According to r²SCAN, Ba2Ni2Cu [Immm] has a shortest Ni–Ni distance of 2.32 Å, a Ni–Cu nearest-neighbor distance of 2.48 Å and a Ba–Ni nearest-neighbor distance of 3.20 Å.

According to r²SCAN+rVV10, monoclinic BiSn4TeSe2 [P2/m] has a Sn–Se nearest-neighbor distance of 2.99 Å, a Bi–Sn nearest-neighbor distance of 3.10 Å and a Sn–Te nearest-neighbor distance of 3.12 Å.

At the r²SCAN level, triclinic calcium arsenate fluoride apatite shows a bulk modulus of 81 GPa.

At the r²SCAN level, tetragonal Ti2Pt9Ge [P4/mmm] shows a mean Bader basin volume V_Bader of Ti of 8.7 Å³, a mean Bader basin volume V_Bader of Pt of 16.8 Å³ and a mean Bader basin volume V_Bader of Ge of 12.5 Å³.

At the r²SCAN level, orthorhombic Pd2RuSe2 [Ibam] shows a mean Bader basin volume V_Bader of Pd of 16.7 Å³, a mean Bader basin volume V_Bader of Ru of 14.7 Å³ and a mean Bader basin volume V_Bader of Se of 18.4 Å³.

According to r²SCAN+rVV10, monoclinic ordered La3PTe0.5Se1.5 [C2/m] has a plasma energy of 3.02 eV, an RMS Fermi velocity of 5.01 ×10⁵ m/s, a ρ_0λ product of 28.6 ×10⁻¹⁶ Ω m², an ω_p,min of 2.62 eV, a maximum plasma frequency of 3.54 eV and a ρλ product along the best axis of 22.0 ×10⁻¹⁶ Ω m².

At the r²SCAN level, orthorhombic Ca2Zn3Al [Fmmm] shows a CIELAB lightness L* of 86, an a* value of 0.00, a color parameter b* of 8 and a C*_ab of 8.

At the r²SCAN level, tetragonal Zr2RuGa8 [P4/mmm] shows an interband contribution to ε_2 at 3 eV of 17 and an interband contribution to ε_2 at 5 eV of 12.

At the r²SCAN level, tetragonal Pd5TlSb [P4/mmm] shows a reflectance at 450 nm of 57 %, a reflectance at 550 nm of 65 %, a reflectance at 633 nm of 70 % and a reflectance at 650 nm of 70 %.

According to r²SCAN, orthorhombic SrCaPdCu [Amm2] has an optical dielectric constant (real part, 633 nm) of -6.9 and an imaginary permittivity ε″ at 633 nm of 14.

At the r²SCAN level, Mg2Ag3Zn2 [C2/m] shows a Mg-site V_zz of 0.17 ×10²¹ V/m², an asymmetry parameter η of the Mg EFG tensor of 0.16, an absolute value of eQV_zz/h at the magnesium nucleus of 0.816 MHz, a highest pure quadrupole resonance frequency of magnesium of 0.244 MHz, a Zn-site V_zz of 0.66 ×10²¹ V/m² and an asymmetry parameter η of the Zn EFG tensor of 0.86.

At the r²SCAN+rVV10 level, monoclinic CrRhSe4 [C2/m] shows a magnetic moment per atom of 0.00 μB per atom.

At the r²SCAN level, orthorhombic Y2CoSi [Amm2] shows a spontaneous magnetization of 0.12 T and a degree of spin polarisation at the Fermi energy of -46 %.

According to r²SCAN+U+rVV10, trigonal K2LiCoCl6 [P-3m1] has an atomic volume of 22.8 Å³/atom.

According to r²SCAN+rVV10, Cs2TcBrCl5 [I4mm] has a Tc–Cl nearest-neighbor distance of 2.37 Å, a Tc–Br nearest-neighbor distance of 2.52 Å and a Cs–Cl nearest-neighbor distance of 3.62 Å.

At the r²SCAN level, tetragonal Rb2RhF5 [P4/mmm] shows an energy separation ΔE to the next valence band of 0.00 eV.